| formula | symmetry | functional | DOS within ~0.2 eV of EF [states/eV per atom] |
|---|---|---|---|
| ZrTaSnSe6 | P3m1 | vdW-DF2 | 0.366 |